Within our DFT code (r²SCAN), ZnO, doped with 10^18.1 cm⁻³ Li and 10^17.9 cm⁻³ F, grown at 1000 °C with anion share 0.9 and 10^0 bar of hydrogen, annealed at 900 °C (remark: hydrogen from H2 or its compound with the anion, whichever gives it the lower chemical potential) is found to have a Fermi level at 300 K of 0.250 eV, an acceptor level of 0.234 eV, a log10 of the compensating charge per cm³ of 17.81, a log10 of the solubility per cm³ of 20.82 and a supersaturation of -0.123 eV. Within our DFT code (r²SCAN), GaN, doped with 10^15.7 cm⁻³ Mg and 10^19 cm⁻³ In, grown at 1100 °C with anion share 1 and 10^0 bar of hydrogen, annealed at 850 °C (remark: hydrogen from H2 or its compound with the anion, whichever gives it the lower chemical potential) is found to have a Fermi level at 300 K of 0.263 eV and an acceptor level of 0.218 eV. Within our DFT code (r²SCAN), cubic GaN with 30% cubic AlN, doped with 10^16.5 cm⁻³ Mg and 10^20.7 cm⁻³ In, grown at 1400 °C with anion share 1 and 10^−1 bar of hydrogen, annealed at 800 °C (remark: hydrogen from H2 or its compound with the anion, whichever gives it the lower chemical potential) is found to have a Fermi level at 300 K of 0.229 eV. Within our DFT code (r²SCAN), GeO2 with Al impurities at 10^19.8 cm⁻³, grown at 950 °C under conditions corresponding to 1 on a scale from anion-poor (0) to anion-rich (1) is found to have a Fermi level at 300 K of 0.0182 eV, a log10 of the compensating charge per cm³ of 13.1, a log10 of the solubility per cm³ of 20.38 and a supersaturation of -0.357 eV. Within our DFT code (r²SCAN), a sample of GaN with 10^17.8 Mg and 10^20.5 In dopant atoms per cubic centimeter that was grown at 1380 °C (anion share 1, hydrogen pressure 10^0 bar) before annealing at 1100 °C (remark: hydrogen from H2 or its compound with the anion, whichever gives it the lower chemical potential) is found to have a Fermi level at 300 K of 0.180 eV and an acceptor level of 0.218 eV. 1000 °C-annealed GeO2 with a SnO2 content of 45% and gallium doping of 10^15.8 cm⁻³ (growth conditions: 1000 °C, anion share 0.9, 10^0 bar hydrogen) was studied in VASP (PBEsol with hybrid band edges) (remark: hydrogen from H2 or its compound with the anion, whichever gives it the lower chemical potential), where its Fermi level at 300 K equals 0.775 eV, its log10 of the compensating charge per cm³ equals 15.5, its log10 of the solubility per cm³ equals 18.26 and its supersaturation equals -1.21 eV. AlN grown at 1100 °C with anion share 1, incorporating 5% GaN and 10^15.6 magnesium atoms per cm³ was studied in our DFT code (r²SCAN), where its Fermi level at 300 K equals 0.294 eV and its acceptor level equals 0.304 eV.